First-principles data

Q: What does HSE06 on r2SCAN geometries give for an In atom (bonded to 6 O; 3.53 Å from the defect) at interstitial H (charge -1; as a hydroxyl; nearest metals Ga at 2.2 Å, Ga at 2.5 Å, Ga at 2.7 Å, Zn at 2.8 Å and In at 3.0 Å) in InGaZnO4 with an amorphous structure (remark: such values missed their lab check, which had only other elements; a learned potential made the glass; metals trap two of the electrons, and in HSE06 such forms are almost never as stable as charge +1; includes a lasting rearrangement of the glass)?
A: The ¹¹⁵In NQCC (C_Q) is -142 MHz.

Q: What does HSE06 on r2SCAN geometries give for an In atom (bonded to 5 O; to 6 O without the defect; 3.93 Å from the defect) at interstitial H (charge +1; as a hydroxyl; nearest metals Zn at 2.3 Å, In at 2.6 Å, Ga at 2.7 Å, In at 2.7 Å and In at 2.9 Å) in amorphous In-Ga-Zn-O (In:Ga:Zn = 4:1:1) (remark: such values missed their lab check, which had only other elements; a learned potential made the glass; includes a lasting rearrangement of the glass; the sign means little, as η is near 1)?
A: The ¹¹⁵In NQCC (C_Q) is 76 MHz.

Task: estimate the r2SCAN meta-GGA result for an In atom (neighbours O at 2.13, 2.22, 2.25, 2.26 and 2.31 Å; H at 1.89 Å; nearest metal Zn at 3.15 Å; 1.89 Å from the defect) at interstitial H (charge -1; as H on metal; nearest metals In at 1.9 Å, In at 2.0 Å, In at 2.2 Å, Zn at 2.9 Å and In at 3.5 Å) in amorphous In-Ga-Zn-O (In:Ga:Zn = 5:1:6) (remark: such values missed their lab check, which had only other elements; a learned potential made the glass; usually not the lowest form at this charge; includes a lasting rearrangement of the glass).
Answer: ¹¹⁵In NQCC (C_Q) -173 MHz and EFG asymmetry parameter η 0.11

Task: estimate the r2SCAN meta-GGA result for an In atom (with a share of the trapped electrons; neighbours O at 2.09, 2.18, 2.24 and 2.36 Å; nearest metal In at 2.98 Å; 1.72 Å from the defect) at an O vacancy (charge 0; the missing O was bonded to 3 In; nearest metals In at 1.7 Å, In at 1.9 Å, In at 2.6 Å, Ga at 3.4 Å and Ga at 3.5 Å) in amorphous In-Ga-O with In:Ga = 1:1 (remark: such values missed their lab check, which had only other elements; a learned potential made the glass).
Answer: ¹¹⁵In NQCC (C_Q) 299 MHz and EFG asymmetry parameter η 0.41

Q: What does r2SCAN meta-GGA give for an In atom (bonded to 6 O; 3.81 Å from the defect) at an O vacancy (charge +2; the missing O was bonded to 1 In and 2 Ga; nearest metals Ga at 1.7 Å, Ga at 2.1 Å, In at 2.8 Å, Zn at 3.0 Å and Ga at 3.4 Å) in amorphous In-Ga-Zn-O (In:Ga:Zn = 1:4:1) (remark: such values missed their lab check, which had only other elements; a learned potential made the glass)?
A: The ¹¹⁵In NQCC (C_Q) is 249 MHz and the EFG asymmetry parameter η is 0.30.

Q: What does HSE06 on r2SCAN geometries give for an In atom (bonded to 6 O; 3.38 Å from the defect) at interstitial H (charge -1; as a hydroxyl; nearest metals Zn at 2.3 Å, Zn at 2.5 Å, In at 2.8 Å, In at 2.8 Å and Zn at 2.9 Å) in amorphous In-Ga-Zn oxide (In:Ga:Zn = 3:1:2) (remark: such values missed their lab check, which had only other elements; a learned potential made the glass; it may ionize in a larger cell; metals trap two of the electrons, and in HSE06 such forms are almost never as stable as charge +1)?
A: The ¹¹⁵In NQCC (C_Q) is 244 MHz.

Task: estimate the HSE06 on r2SCAN geometries result for an In atom (bonded to 5 O; 3.03 Å from the defect) at interstitial H (charge -1; as H on metal; nearest metals Zn at 1.7 Å, In at 1.9 Å, In at 2.6 Å, Zn at 2.7 Å and In at 3.0 Å) in amorphous In-Ga-Zn oxide (In:Ga:Zn = 2:1:1) (remark: such values missed their lab check, which had only other elements; a learned potential made the glass; usually not the lowest form at this charge).
Answer: ¹¹⁵In NQCC (C_Q) 220 MHz

Task: estimate the r2SCAN meta-GGA result for an In atom (bonded to 4 O; 2.65 Å from the defect) at an O vacancy (charge 0; the missing O was bonded to 3 In; nearest metals In at 1.7 Å, In at 2.0 Å, In at 2.6 Å, In at 3.8 Å and In at 3.8 Å) in In2O3 with an amorphous structure (remark: such values missed their lab check, which had only other elements; a learned potential made the glass; it may ionize in a larger cell).
Answer: ¹¹⁵In NQCC (C_Q) 400 MHz and EFG asymmetry parameter η 0.55

Q: What does HSE06 on r2SCAN geometries give for an In atom (bonded to 5 O; 3.50 Å from the defect) at an O vacancy holding two H (charge +2; as one H on metal and a hydroxyl; the missing O was bonded to 1 In and 2 Ga; nearest metals Ga at 1.8 Å, In at 2.1 Å, Ga at 2.2 Å, In at 3.3 Å and Ga at 3.6 Å) in amorphous In-Ga-O with In:Ga = 1:2 (remark: such values missed their lab check, which had only other elements; a learned potential made the glass; the structure isn't a minimum in HSE06)?
A: The ¹¹⁵In NQCC (C_Q) is -168 MHz.

Q: What does r2SCAN meta-GGA give for an In atom (bonded to 5 O; 2.87 Å from the defect) at interstitial H (charge +1; as a hydroxyl; nearest metals Zn at 2.5 Å, Zn at 2.6 Å, Ga at 2.7 Å, In at 2.7 Å and In at 2.9 Å) in amorphous In-Ga-Zn-O (In:Ga:Zn = 2:2:1) (remark: such values missed their lab check, which had only other elements; a learned potential made the glass)?
A: The ¹¹⁵In NQCC (C_Q) is 188 MHz and the EFG asymmetry parameter η is 0.88.

Task: estimate the LAK on r2SCAN geometries result for an In atom (bonded to 6 O at 2.02 to 2.36 Å) in amorphous In-Ga-O with In:Ga = 3:1 (defect-free quenched configuration #1) (remark: such values missed their lab check, which had only other elements; a learned potential made the glass; the sign means little, as η is near 1).
Answer: ¹¹⁵In NQCC (C_Q) 246 MHz

Q: What does LAK on r2SCAN geometries give for an In atom (bonded to 5 O; 3.40 Å from the defect) at an O vacancy holding two H (charge +2; as one H on metal and a hydroxyl; the missing O was bonded to 2 Ga and 1 Zn; nearest metals Ga at 1.8 Å, Zn at 1.9 Å, Ga at 2.0 Å, Ga at 3.2 Å and Ga at 3.4 Å) in amorphous In-Ga-Zn oxide (In:Ga:Zn = 1:1:4) (remark: such values missed their lab check, which had only other elements; a learned potential made the glass; the sign means little, as η is near 1)?
A: The ¹¹⁵In NQCC (C_Q) is 109 MHz.